Simulation summary

DFT-PBEsol gives FeNiB2(010) (Pmc21) (film 11.7 angstroms in thickness) (remark: doubtful) a surface energy of 3.16 J/m2.
DFT-PBEsol gives MoPt2-type VNi2(010) (film 8.8 angstroms in thickness) a N(E) within ~0.2 eV of E_F of 1.290 states/eV per atom.